DFT results

r2SCAN meta-GGA predicts that a Ga atom (bonded to 4 O; 2.78 Å from the defect) at interstitial H (charge -1; as H on metal; nearest metals In at 1.9 Å, In at 1.9 Å, Ga at 2.8 Å, Ga at 2.8 Å and Zn at 3.2 Å) in InGaZnO4 with an amorphous structure (remark: not checked against measurements; a learned potential made the glass; usually not the lowest form at this charge; includes a lasting rearrangement of the glass; without the cell's charged background, about 0.2 eV higher per unit of positive charge; with the core hole its sign may differ) has an initial-state contribution to the Ga 1s binding energy shift from the average over Ga atoms in the defect-free film of 0.26 eV and an initial-state Ga 1s core-level binding energy shift relative to the same atom in the defect-free structure of -0.07 eV.